{"formula": "hexagonal ScCuGe (21-31)", "sg": "P-62m", "xc": "r²SCAN", "γ_surf [J/m²]": 1.6}
{"formula": "orthorhombic rubidium cadmium tribromide (RbCdBr3)", "sg": "Pnma", "case": "substitutional Se on the Br site", "xc": "the study of a defect (r2SCAN+rVV10, against HSE06's band edges)", "defect formation energy E_f (EF at midgap, most favorable chemical potentials) [eV]": 0.78}
{"formula": "Sc5Ti4N7", "sg": "C2/m", "xc": "r²SCAN", "magnetic moment per atom [μ_B/atom]": 0.0}
{"formula": "orthorhombic Ba2CaSnTe4", "sg": "Pmc21", "case": "H interstitial", "xc": "r2SCAN, against HSE06's band edges", "donor ionization energy ΔED from the conduction band edge [eV]": 1.29, "deepest defect level measured from the nearest band edge [eV]": 0.73, "acceptor charge transition level referenced to the VBM [eV]": 0.73, "H⁺ interstitial formation energy at the valence band edge [eV]": 0.88}
{"formula": "hexagonal Cu4Se3 (0001)", "sg": "P63/m", "xc": "r²SCAN", "γ_surf [J/m²]": 0.3}
{"formula": "tetragonal Ru2AlSi2", "sg": "I4/mmm", "xc": "r²SCAN", "magnetic moment per atom [μ_B/atom]": 0.2}
{"formula": "Mo2Co3Si", "sg": "P63/mmc", "xc": "PBEsol", "shear elastic modulus [GPa]": 159, "tensile modulus [GPa]": 404}
{"formula": "Ge2Sb4Te3", "sg": "P-3m1", "xc": "r2SCAN+D4", "crystal density [g/cm^3]": 6.52, "D(EF) [per eV per atom]": 0.65}